Simulation summary

β-Si3N4(0001) slab terminated by 6.0 NH2 and 6.0 NH per square nanometer of surface, surface N atom (bonded to 3 H and Si; donating an H bond to N, donating 2 H bonds to O; level with the adsorbate-free surface's top heavy atom) beside reacted trifluoroacetylacetone (enol) (split into C5H4F3O2 (with no bond to the surface) and H (on N)), coverage 0.67 per nm²
functional: r2SCAN+rVV10
remark: other products may be lower
length of the shortest nitrogen–hydrogen bond: 1.02 Å
d_max(N–H): 1.05 Å
d_N-Si: 1.82 Å
shortest donated H···O hydrogen-bond length: 1.65 Å
d(H···N) of the donated H-bond: 2.08 Å